First-principles data

* HfZr2TiN4 in Pmm2: DFT-PBEsol (remark: without LO-TO splitting) maximum zone-center phonon frequency (no LO-TO splitting) 575 cm⁻¹